r2SCAN+rVV10 gives a freestanding (210) film of orthorhombic TiO2 (brookite, space group Pbca) with a thickness of 4 cation layers (indexed on a 9.2 × 5.4 × 5.1 Å cell, with 4 H2O taken up on each face per 73 Å² cell) (remark: not checked against measurements; sensitive to the arrangement of H) a mean length of the bonds from μ_2-OH to cations on the higher-vacuum-level face of 2.06 Å, a mean q_Bader of OH bound to 2 cations (face with higher E_vac) of -0.64 e, an average bond distance d_avg on the higher-vacuum-level face for H2O coordinated by 1 cation of 2.17 Å and a mean q_Bader of H2O bound to 1 cation (face with higher E_vac) of 0.04 e.